Simulation summary

Calculations on CaLaSe2 (space group P4/mmm) ((001) in-plane biaxial strain of -1.5%) with PET-MAD-S 1.6 (machine-learned potential) yield a strain energy of 7.047 meV/atom and an avg. in-plane stress (+ = tension) of -2.868 GPa.
With SevenNet-l3i5 (machine-learned potential), we obtain for TiMo7 (space group Cmmm) (-2% biaxial strain in the (100) plane) a V/N of 16 Å3/atom.